NbMoCo2Si2 (space group Pmn2_1, orthorhombic) was studied in MACE-MPA-0 (machine-learned potential), where its formation energy per atom equals -0.62 eV atom⁻¹.
Within PET-OMat-S (machine-learned potential), Na3Ag2 (space group P4/mmm, tetragonal) is found to have a formation energy per atom of 0.01 eV atom⁻¹.
Within optB88-vdW, Pd2GeSi (space group P21/m) (remark: doubtful: it includes the strain energy of another functional's geometry) is found to have a formation energy per atom of -0.43 eV atom⁻¹.
Within PET-OMat-S (machine-learned potential), Os6GeAs (space group R-3m, rhombohedral) is found to have a formation energy per atom of 0.59 eV atom⁻¹.
Within MACE-MPA-0 (machine-learned potential), CuInO2 (space group P4mm, tetragonal) is found to have a formation energy per atom of -0.88 eV atom⁻¹.
Within GGA-PBE, GeNbCSn (space group P3m1, trigonal) is found to have a formation energy per atom of 0.62 eV atom⁻¹.
NaTaOH3 (space group P-1) was studied in r2SCAN meta-GGA (remark: doubtful: it includes the strain energy of another functional's geometry), where its formation energy per atom equals -0.76 eV atom⁻¹.
Within GGA-PBE, PbCaTi2O6 (space group P4/mmm, tetragonal) is found to have a formation energy per atom of -2.69 eV atom⁻¹.
Within GGA-PBEsol, HfZrO4 (space group P-4m2, tetragonal) (remark: doubtful: it includes the strain energy of another functional's geometry) is found to have a formation energy per atom of -3.72 eV atom⁻¹.
Within SevenNet-l3i5 (machine-learned potential), CaHfO2S (space group P4/mmm, tetragonal) is found to have a formation energy per atom of -2.66 eV atom⁻¹.
Within PET-MAD-S 1.6 (machine-learned potential), SnSe (space group P6_3/mmc, hexagonal) (remark: doubtful: it includes the strain energy of another functional's geometry) is found to have a formation energy per atom of -0.36 eV atom⁻¹. Measurements on SnSe (Pnma) find a formation enthalpy of -88.7 kJ/mol (298.15 K).
La2ScAlO6 (space group P4/mbm, tetragonal) was studied in LAK (remark: doubtful: it includes the strain energy of another functional's geometry), where its formation energy per atom equals -3.73 eV atom⁻¹.